Calculated properties

r2SCAN+rVV10 run on 6-cation-layer unsupported (101) slab of anatase TiO₂ (space group I41/amd), dopants in the surface cation layer: 1 La for Ti and 1 interstitial H in a bare 2×1 cell of 39 Å² (remark: not checked against measurements) finished: mean effective coordination number (ECoN) of La = 4.8, average bond length d_avg at the La site = 2.306 Å, average Bader charge of La = 2.19 e, shortest La–H distance = 2.88 Å, mean change of the bond vectors well away from the dopants = 0.01 Å
r²SCAN run on c-BN, V_N-Be_B pair, q = +2 finished: average net Bader charge of 3 nitrogen atoms at a distance of 1.9 Å from the defect centre = -2.26 e, average net Bader charge of 3 boron atoms at a distance of 2.4 Å from the defect centre = 2.18 e, average net Bader charge of 3 nitrogen atoms at a distance of 2.7 Å from the defect centre = -2.19 e, average net Bader charge of 3 boron atoms at a distance of 3.1 Å from the defect centre = 2.19 e, average net Bader charge of 3 nitrogen atoms at a distance of 3.3 Å from the defect centre = -2.19 e
HSE06 at r2SCAN's lattice run on monoclinic ZrO₂ (P2₁/c), Ta_Zr-Si_Zr pair, charge +1, C1 symmetry, local vibrational mode: the highest of 2, mainly a stretch of O-Si (remark: its lab check passed, but had no case like this) finished: harmonic vibrational frequency = 941 1/cm
HSE06 on r2SCAN+rVV10 geometries run on free-standing (101) slab of polar orthorhombic (Pca21) HfO₂ with 4 cation layers, c as the polar axis, unpassivated (remark: not checked against measurements; it may have no barrier to the lower form; only metastable) finished: ΔE_vac (P+ surface minus P− surface) = -1.20 eV